α-As2Te3 (C2/m), (100) surface, 20.9 Å film | GGA-PBE | surface energy: 0.04 J/m2